Simulation summary

r2SCAN+D4 gives a (11-20) slab of hexagonal RbK2Bi (#187) (d_slab = 15.4 Å) an IP of 2.69 eV.

optB86b-vdW gives trigonal Cs2NaMnH6 (#164) a magnetic moment per atom of 0.20 μB per atom.